Calculated properties

DFT (PBEsol) run on wurtzite-type GaN with magnesium substituted on 8.33% and titanium on 8.33% of the cation sites, (0001) layer biaxially strained by -2%, one Ga40Mg4Ti4N48 quasirandom cell, no configurational averaging (remark: not checked against measurements) finished: c-axis longitudinal acoustic velocity with piezoelectric stiffening = 7.98 km s⁻¹
r2SCAN+rVV10 run on initially bare Ir(111), after adsorbing 7.9 Br per nm², reaction 1/2 Br2(g) → Br(surface), 0.76 nm² cell (remark: this method missed its lab check) finished: average reaction energy from zero to this coverage = -1.72 eV, mean reaction energy between 5.2 nm⁻² and this coverage = -1.19 eV
PBEsol on r2SCAN geometries run on Ru (P63/mmc), Te on Ru's site at the coherent twin boundary on (10-12) (remark: not checked against measurements; the reference site may not be converged) finished: segregation energy at the smaller site in the fault plane (negative = bound) = -0.494 eV
DFT (r2SCAN) run on Al at the Σ5 (310)[001] symmetric tilt grain boundary in fcc Rh, substituting on the most open Rh site, one solute atom per 0.91 nm² (remark: this method missed its lab check) finished: energy change on moving the solute from a substitutional site in bulk Rh to the segregation site = 0.16 eV
RPBE run on bcc Fe (Im-3m), substitutional Ag finished: solute local moment = 0.1 Bohr magnetons, ΔM_tot (defective minus pristine cell) = 1.0 Bohr magnetons
DFT (r2SCAN) run on TiSi (Pnma), boron trapped by the titanium vacancy, B with 3 Si and 6 Ti neighbors, host Si shifted off the regular lattice positions finished: minimum B-Si distance = 2.01 angstrom, minimum B-Ti distance = 2.44 angstrom, B offset from the closest perfect-lattice Si position (a vacancy) = 0.39 angstrom, d(B–nearest vacant Ti site) = 3.0 angstrom
ωB97M-V//ωB97X-D3(BJ) run on FeBr2(CO)⁺ → Br⁺ + FeBr(CO) in the gas phase (remark: not checked against measurements) finished: dissociation energy at 0 K = 5.30 eV
r2SCAN+rVV10 with HSE06 band edges run on B3 AlSb, Fe substituting for Al (remark: a charge may not be stable; this method missed its lab check) finished: lowest stable net charge = -2 e
HSE06-D3(BJ)//r2SCAN+rVV10 with a ωB97M-V cluster correction run on Si(001) 2x1 (rest of the surface covered with Cl), reaction AsH2C(CH3)3(g) → AsHC(CH3)3* + H* (dissociative adsorption) at the two atoms of one dimer (bare Si and bare Si), 2.36 nm² surface cell (remark: not checked against measurements) finished: pre-reaction adsorption energy (negative = energetically favorable) = -1.87 eV, energy of reaction from isolated reactants to product = -2.58 eV
r2SCAN+rVV10 run on bare Pt(111) surface, reaction Hf(NMe2)4 → C8H23HfN4* + H* (by C-H scission; Hf(NMe2)4 = tetrakis(dimethylamido)hafnium) at a full inhibitor layer of butanethiol (bound by BuSH → C4H9S* + ½ H2; 5.4 per nm²), less one molecule per cell,, 1.67 nm² surface unit cell (remark: not checked against measurements; an unconfirmed saddle) finished: E_TS − E(separated reactants) = 1.00 eV, activation energy E_a referenced to the adsorbed state = 1.76 eV, E_TS(inhibited) − E_TS(uninhibited), each at its best site = 4.53 eV
rev-vdW-DF2//r2SCAN+rVV10 run on RuCp2 adsorbed on AlN(0001), with NH2 on three in four of the top Al atoms and NH3 on the rest, coverage 1.00 × 10¹⁴ cm⁻², molecular state (remark: not checked against measurements; the slab has an unscreened polarization field) finished: adsorption energy (negative if bound) = -0.42 eV
rev-vdW-DF2//r2SCAN+rVV10 run on (100)-oriented β-ZrF4 surface, reaction Zr* + 4 F* + 2 C2H6(g) → Zr vacancy + ZrF2(C2H5)2(g) + 2 HF(g) at a top Zr atom (originally bonded to 6 F), surface unit cell of 1.54 nm² (remark: r2SCAN+rVV10 missed its lab check on which materials etch) finished: net reaction energy per atom removed = 7.46 eV
hybrid DFT (HSE06) run on ZnTe (F-43m), Hf on Zn's site finished: shortest Hf–Te separation, defect charge +1 = 2.74 angstrom, Hf displacement from the ideal lattice site, charge state +1 = 0.07 angstrom, shortest Hf–Te separation, defect charge 0 = 2.76 angstrom, Hf displacement from the ideal lattice site, charge state 0 = 0.00 angstrom, shortest Hf–Zn separation, defect charge -1 = 2.67 angstrom, Hf displacement from the ideal lattice site, charge state -1 = 0.31 angstrom
ωB97M-V without VV10//ωB97X-D3(BJ) run on gaseous IrCp2, name: bis(cyclopentadienyl)iridium finished: dipole moment μ = 0.01 D
PBE0-D3(BJ)//ωB97X-D3(BJ) run on gaseous W(PF3)2, name: bis(trifluorophosphine)tungsten (remark: not checked against measurements) finished: VIE = 7.69 eV, VEA = 1.81 eV, adiabatic electron affinity (AEA) = 2.07 eV, VDE of the anion = 2.36 eV
ωB97M-V/SMD//B3LYP-D4 run on aqueous cleavage of the B-O bond of B(OH)2-OSi(OH)3 (a cluster model of borosilicate glass) by F⁻ with NH4⁺, associative route in 1 M pre-associated etchant with 3 extra explicit solvent waters (remark: this method missed its lab check) finished: E_el(reactant complex) − E_el(separated reactants) = -69.7 kJ/mol, ΔE‡_el (separated reactants → TS1, B-F bond formation) = -38.1 kJ/mol, relative electronic energy of the adduct intermediate (separated reactants set to zero) = -77.4 kJ/mol, electronic energy of the second saddle point (B-O breaking) relative to the separated-reactant asymptote = -10.9 kJ/mol, electronic energy of the product complex relative to the isolated reactants = -66.8 kJ/mol